First-principles data

compound  symmetry  theory  remark  maximum site-projected spin moment [μB]
CuSiO3 (copper metasilicate)  Pmma, orthorhombic  RS-DDH  not the ground state  0.779